* PdCoO2 (01-12)/NbRuSb (110): r2SCAN+rVV10 closest atomic contact across the interface 1.98 Å, interface dipole barrier 0.79 eV
* Re (0001) on a Sr2TiO4 (001) substrate: r2SCAN+rVV10 with HSE06 band edges (remark: the interface didn't stay intact) φ_Bn 0.20 eV
* Ba2NF (10-11) on a Ho2O3 (110) substrate: r2SCAN+rVV10 with HSE06 band edges (remark: 4f levels left out) valence band offset E_v(Ba2NF) − E_v(Ho2O3) 2.24 eV, conduction band offset E_c(Ba2NF) − E_c(Ho2O3) -1.46 eV
* I-42d AgAlTe2(110) on P4/nmm BiOF(001): r2SCAN+rVV10 with HSE06 band edges valence band offset E_v(AgAlTe2) − E_v(BiOF) 3.08 eV
* film of amorphous Sr0.8Ti0.2O1.2 on GaN: dielectric-dependent PBE0 (remark: a learned potential made the glass) computed insulator bandgap E_g 5.032 eV
* trigonal La2O3 (0001) on a BaZnO2 (10-10) substrate: r2SCAN+rVV10 with HSE06 band edges valence band offset E_v(La2O3) − E_v(BaZnO2) -0.47 eV, conduction band offset E_c(La2O3) − E_c(BaZnO2) 0.83 eV
* β-Al0.5Ga1.5O3/β-Al0.5In0.25Ga1.25O3 on β-Al0.5In0.25Ga1.25O3(−201): a dielectric-dependent hybrid + spin-orbit coupling conduction band offset E_c(β-Al0.5In0.25Ga1.25O3) − E_c(β-Al0.5Ga1.5O3) -0.030 eV, computed band gap of β-Al0.5Ga1.5O3 5.304 eV, computed band gap of β-Al0.5In0.25Ga1.25O3 5.127 eV
* Ta(110) on YTaO4(010) (M′-fergusonite structure): r2SCAN+rVV10 with HSE06 band edges φ_Bn 1.20 eV
* SrAg5 (0001)/GaAs (110): r2SCAN+rVV10 closest atomic contact across the interface 2.52 Å, interface dipole barrier -0.99 eV
* NiSb/amorphous Al2O3 interface: r2SCAN with HSE06 band edges (remark: a learned potential made the glass; doubtful) φ_Bp 3.649 eV
* largely disordered Ir3Tl/amorphous ZrO2 interface: r2SCAN (remark: a learned potential made the glass) vacuum WF of the gate electrode with the dielectric removed 4.462 eV, ideal work of separation with unrelaxed surfaces 0.936 J m⁻²
* NaInS2 (10-14)/cubic C (100): r2SCAN+rVV10 closest atomic contact across the interface 1.71 Å
* Pd5B2 on ZnO(000-1): r2SCAN interfacial energy γ 1.19 J m⁻²
* Sc3Os/amorphous ZrO2 interface: r2SCAN (remark: a learned potential made the glass) vacuum WF of the gate electrode with the dielectric removed 3.094 eV, ideal work of separation with unrelaxed surfaces 4.196 J m⁻²
* CdZnTe2 (112) [zincblende (110)] on a ZnSnSb2 (110) substrate, coincidence cell 2: r2SCAN+rVV10 with HSE06 band edges (remark: not checked against measurements) valence band offset E_v(CdZnTe2) − E_v(ZnSnSb2) -0.73 eV, conduction band offset E_c(CdZnTe2) − E_c(ZnSnSb2) 0.43 eV
* Nb3Pt/diamond (001): r2SCAN with HSE06 band edges (remark: this method failed its lab check) φ_Bn 3.78 eV, φ_Bp 1.51 eV
* amorphous SiO2/largely crystalline HfO2 with a layer of Mo-Ge oxide containing 75% Mo and 25% Ge: r2SCAN with HSE06's opening (remark: a learned potential made the glass) computed slab energy gap (E_c − E_v) 3.068 eV
* NbRh3/SiGe (110): r2SCAN with HSE06 band edges (remark: this method failed its lab check) φ_Bn 0.92 eV, φ_Bp 0.11 eV
* AlF3 (01-12) on a Li2S (111) substrate: r2SCAN+rVV10 with HSE06 band edges valence band offset E_v(AlF3) − E_v(Li2S) -8.46 eV, conduction band offset E_c(AlF3) − E_c(Li2S) -2.04 eV
* Ta2Si (101)/NiFe2O4 (100) [spinel (110)]: r2SCAN+rVV10 (remark: this method failed a lab check: work of separation) ideal work of separation 3.16 J m⁻²
* Bi4Se3 (0001)/ferroelectric orthorhombic HfO2 (100) Schottky contact: r2SCAN+rVV10 with HSE06 band edges (remark: this method failed a lab check: a barrier's change between two metals on one substrate) φ_Bn 2.04 eV, φ_Bp 4.00 eV
* AlGaN2 (010)/Ta (100): r2SCAN+rVV10 (remark: this method missed its lab check) out-of-plane static dielectric constant of the film 8.76
* Ta3Sb/AlGaN2 (0001): r2SCAN with HSE06 band edges (remark: this method failed its lab check) φ_Bn 1.29 eV, φ_Bp 2.89 eV
* Pd (111) on a SrO (110) substrate: r2SCAN+rVV10 with HSE06 band edges φ_Bn 2.34 eV